Simulation summary

With r²SCAN, we obtain for Ca2Ir3AlSi4 (P-4m2) a distance between the nearest iridium and silicon atoms of 2.40 Å, a distance between the nearest aluminum and silicon atoms of 2.51 Å and a distance between the nearest calcium and silicon atoms of 3.08 Å.